Crystal; Symmetry; Case; Functional; Remark; Surface formation energy [J/m^2]
PbCl2-type ThS2; Pnma; (001) surface, 4.3 Å film; r2SCAN+D3(BJ); doubtful: it includes the strain energy of another functional's geometry; 0.43
B19 TiPt; Pmma; (001) surface, 14.5 Å film; PBE; doubtful: it includes the strain energy of another functional's geometry; 1.92
PtCuAl₄; I422; (100) facet, 9.1 Å thick layer; WC; -; 1.61
SnS₂; Fd3̄m; (001) facet, 13.2 Å thick layer; TPSS; doubtful: it includes the strain energy of another functional's geometry; 0.31
CrNbC₂; P6̄m2; (112̄0) facet, 7.3 Å thick layer; PBE; doubtful; 2.63
Ta₂Nb₃WC₆; C2/m; (100) facet, 9.4 Å thick layer; PBE; doubtful: it includes the strain energy of another functional's geometry; 3.03
ordered AlP₀.₅As₀.₅; P3m1; (112̄0) facet, 7.9 Å thick layer; PBE; -; 0.69
Li₃Mg₂; C2/m; (001) facet, 8.9 Å thick layer; MEAM (force field); -; 0.63
La₄N₂Se₃; Pnnm; (100) facet, 14.4 Å thick layer; r2SCAN+SOC; doubtful: it includes the strain energy of another functional's geometry; 1.10
CaCuP; P63/mmc; (11-20) surface, 6.0 Å film; PBEsol; -; 1.32
TaNO; C2/m; (001) facet, 19.2 Å thick layer; PBEsol; -; 1.26
NiAg₃; P4/mmm; (110) facet, 6.0 Å thick layer; EAM (force field); -; 1.04
Ta₂VC₃; Immm; (010) facet, 8.7 Å thick layer; PET-MAD-S 1.6 (machine-learned potential); -; 1.54
PtTe₂; P3̄m1; (101̄0) facet, 14.0 Å thick layer; SevenNet-l3i5 (machine-learned potential); -; 0.40
CaPtGa; Pnma; (010) facet, 4.4 Å thick layer; r²SCAN; -; 0.96
tetragonal WSi2; I4/mmm; (001) surface, 7.8 Å film; PBEsol; -; 2.75
ordered NbAs₀.₅P₀.₅; Pc; (010) facet, 14.3 Å thick layer; PBE; doubtful: it includes the strain energy of another functional's geometry; 1.82
Al₂CO; P6̄m2; (112̄0) facet, 3.5 Å thick layer; PET-OMat-S (machine-learned potential); -; 1.20
BeZnSe₂; P3m1; (112̄0) facet, 7.7 Å thick layer; PBE; -; 0.24
Sc2CSe; P3m1; (11-20) surface, 3.8 Å film; PET-MAD-S 1.6+D3(BJ) (machine-learned potential); -; 0.40
L12 NbZn₃; -; (111) facet, 4.5 Å thick layer; r²SCAN; doubtful: it includes the strain energy of another functional's geometry; 1.68
CuO; P4₂/mmc; (101) facet, 10.3 Å thick layer; PBE; -; 0.60
ZrSiTe; P4/nmm; (100) facet, 20.4 Å thick layer; PBEsol; -; 1.57
Zr₂CoP; P2₁/m; (010) facet, 3.6 Å thick layer; RPBE; doubtful: it includes the strain energy of another functional's geometry; 1.89